{"compound": "InAl2P2As", "space_group": "I-4m2", "system": "(110)-plane biaxial strain: -4.5%", "method": "r2SCAN meta-GGA", "lattice constant a [Å]": 4.013, "lattice constant c [Å]": 16.30, "density [g/cm³]": 3.883, "mean distance to the nearest neighbour [Å]": 2.389, "shortest distance from As to its first shell of neighbours [Å]": 2.419, "longest distance from As to its first shell of neighbours [Å]": 2.419}
{"compound": "Ti2TaAlC2", "space_group": "P63mc", "method": "r2SCAN meta-GGA", "lattice constant a [Å]": 3.084, "lattice constant c [Å]": 18.64, "density [g/cm³]": 7.085, "mean distance to the nearest neighbour [Å]": 2.248}
{"compound": "dimagnesium iron hexahydride (Mg2FeH6)", "space_group": "Fm-3m", "system": "20 GPa", "method": "DFT (PBEsol)", "lattice constant a [Å]": 5.987, "density [g/cm³]": 3.420, "mean distance to the nearest neighbour [Å]": 1.658, "shortest distance from H to its first shell of neighbours [Å]": 1.527, "longest distance from H to its first shell of neighbours [Å]": 1.527, "change in volume [%]": -15.62, "measured": "Mg2FeH6 (Fm-3m) at ambient pressure: density = 2.76 g/cm³; Mg2FeH6 (K2PtCl6 type, Fm-3m) at ambient pressure: a = 6.446 Å"}
{"compound": "HfZrO4", "space_group": "I-4m2", "system": "+1.5% biaxial strain in the (001) plane", "method": "r2SCAN meta-GGA", "lattice constant a [Å]": 4.056, "lattice constant c [Å]": 10.41, "density [g/cm³]": 6.473, "mean distance to the nearest neighbour [Å]": 2.084, "shortest distance from O to its first shell of neighbours [Å]": 2.078, "longest distance from O to its first shell of neighbours [Å]": 2.147}